At the r²SCAN level, S substituting for P (site 2 of 5) in B6P5As (space group Cm) (1 in 10) shows a calculated widest gap near the Fermi level of 1.195 eV and a calculated gap between filled and empty levels of 0.000 eV.
At the HSE06 level, gallium incorporated on the molybdenum sublattice (Ga_Mo) in MgMoN₂ (space group P6₃/mmc) (12.5% Ga doping) shows a calculated widest gap near the Fermi level of 0.318 eV and a calculated gap between filled and empty levels of 0.000 eV.
At the HISS level, HfSnS₄ (space group P3m1) shows a calculated widest gap near the Fermi level of 2.326 eV and a calculated gap between filled and empty levels of 2.326 eV.
According to DD-RSH-CAM, palladium incorporated on the gallium sublattice (Pd_Ga) in alpha-gallium oxide (space group R-3c) (sublattice concentration 1/16) has a calculated widest gap near the Fermi level of 4.298 eV, a calculated gap between filled and empty levels of 4.298 eV, a net spin moment of the cell of 1 μB and a largest spin moment on one atom of 0.684 μB. In the lab, undoped Ga2O3 (α, corundum, R-3c) shows a band gap of 5.1 eV.